{"formula": "wurtzite-derived Mg2SbN3", "sg": "Cmc21", "case": "Si on Sb's site, in equilibrium with the phases into which the crystal would decompose", "xc": "r2SCAN with HSE06 band edges", "defect formation energy at mid-gap [eV]": 1.62}
{"formula": "beta-tin tetraborate", "xc": "r2SCAN with HSE06 band edges", "p-type Fermi-level pinning energy relative to the valence band maximum [eV]": 0.67, "n-type pinning energy below the conduction band minimum [eV]": 2.27}
{"formula": "wurtzite beryllium selenide", "case": "native Be interstitial, in the growth that favours it most", "xc": "r2SCAN with HSE06 band edges", "formation energy at the VBM for charge state -4 [eV]": 20.28}
{"formula": "AgGaTeS", "sg": "I212121", "case": "(011) surface, ending in S over Ga, from the bulk band edges", "xc": "r2SCAN+rVV10", "valence band maximum below the vacuum level [eV]": 5.67}
{"formula": "AgCuGeSe3", "sg": "Cc", "case": "(001) surface, ending in Cu over Ag", "xc": "r2SCAN", "WF [eV]": 4.88}
{"formula": "ordered Sn0.25Ge0.75O2", "sg": "Immm, #71", "case": "H interstitial, in the growth that favours it most", "xc": "r2SCAN with HSE06 band edges", "formation energy at the VBM for charge state +1 [eV]": -1.75, "formation energy at the VBM for charge state 0 [eV]": 1.51}
{"formula": "As2SSe2", "sg": "C2/m, #12", "case": "(201) surface, Se-terminated, with S beneath", "xc": "r2SCAN+rVV10", "average surface stress (fxx + fyy)/2 (positive in tension) [N/m]": 0.1}
{"formula": "CaO8V2Zr", "sg": "I-4m2, #119", "case": "vacancy on the vanadium sublattice, site 2b at 0 0 0.5, in the growth that favours it most", "xc": "r2SCAN with HSE06 band edges", "formation energy at the VBM for charge state +3 [eV]": 1.44, "formation energy at the VBM for charge state +2 [eV]": 2.29, "formation energy at the VBM for charge state +1 [eV]": 4.07, "formation energy at the VBM for charge state 0 [eV]": 6.51, "formation energy at the VBM for charge state -1 [eV]": 8.89, "formation energy at the VBM for charge state -2 [eV]": 11.40}